DFT results

KRbSn2SO2 [C2/m] by DFT (r2SCAN) (remark: doubtful: the cell and its end members may not have kept one structure) → excess enthalpy over a mechanical mixture of R-3m KRbSn2O3 and R-3m KRbSn2S3 16.00 meV/atom